DFT results

[DFT (r2SCAN)] HfCa6Se5S3 in Fmm2, orthorhombic: isotropic aggregate V_S = 2.946 km/s, elastic Debye temperature θ_D = 327.0 K